GaAlSrB$_{2}$O$_{7}$ (R3), +1.5% biaxial strain parallel to (0001) by DFT-HSE06 => out-of-plane strain ε$_{⊥}$ for the (0001) orientation -1.268 %
Fr2WOCl5 (I4mm) by SG4 (remark: doubtful: the average over energy may be far from the value at the Fermi level itself, and can even change the other way) => density of states N(E) averaged over approximately E$_{F}$ ± 0.2 eV 0.508 states/eV per atom
NbFePb$_{2}$O$_{6}$ (P4/mmm) by PBEsol+U => maximum atom-resolved spin moment 4.343 Bohr magnetons; vs expt.: PbFe0.5Nb0.5O3 (alloy, rhombohedral perovskite, R3): ordered moment 2.55 μB (polycrystal, for Fe, 4.2 K, neutron diffraction)
ordered Cd$_{0.125}$Hg$_{0.5}$Zn$_{0.375}$Te (R3m) by DFT-r2SCAN (remark: without LO-TO splitting) => highest optical phonon frequency at Γ 188 cm⁻¹
rutile RuO$_{2}$, +3.38% [100]/[001] shear strain by DFT-PBEsol => EPC constant λ 0.873, electron mean free path (EMFP) at 300 K 4.323 nm
ilmenite TiNiO$_{3}$ (R$\bar{3}$), -1.5% uniaxial deformation along [0001], cell otherwise fixed by r2SCAN+rVV10 (remark: not the ground state) => calculated bandgap 2.11 eV
ZrCuGe2 (P4/nmm) by DFT-r2SCAN => density of states N(E) averaged over approximately E$_{F}$ ± 0.2 eV 0.392 states/eV per atom
RbClF (I4/mmm) by DFT-PBEsol => bulk modulus B$_{0}$ 22 GPa
Ca5B3O9F (Cm), +1.5% uniaxial strain along [010] by DFT-PBEsol (remark: without LO-TO splitting) => highest optical phonon frequency at Γ 1319 cm⁻¹
ZnLiHf (P$\bar{6}$m2) by MS0 => density of states N(E) averaged over approximately E$_{F}$ ± 0.2 eV 0.578 states/eV per atom, Fermi-surface average of v$_{F}$ 3.635 10⁵ m/s
ZrBaS$_{3}$ (Cmmm) by DFT-r2SCAN => formation energy per atom -2.11 eV/atom
CuHSe (P$\bar{1}$) by r2SCAN+D3(BJ) => lowest optical phonon frequency at Γ (imaginary shown as negative) 87.81 cm⁻¹
MgCd2Zn2S5 (Imm2), +1% biaxial strain in the (001) plane by DFT-HSE06 => lowest optical phonon frequency at Γ (imaginary shown as negative) 48.16 cm⁻¹
HfSnSi$_{2}$O$_{8}$ (Cmmm) by PET-OMAD-S (machine-learned potential) => V/N 10.0 A^3/atom
RhLiS$_{2}$ (P$\bar{3}$m1), +3% [0001]/[1$\bar{1}$00] shear strain by DFT-PBEsol => lowest optical phonon frequency at Γ (imaginary shown as negative) 162.6 cm⁻¹
At$_{2}$I (C2) by rVV10 => bulk modulus B$_{0}$ 15 GPa